| Crystal | Space group | Functional | Remark | Enthalpy of mixing ΔH_mix from the Cm end members Li3PSSe3 and Li3AsSSe3 [meV per atom] |
|---|---|---|---|---|
| monoclinic Li6AsPS2Se6 | Cm | vdW-DF-cx | doubtful: it includes the strain energy of another functional's geometry | 0.772 |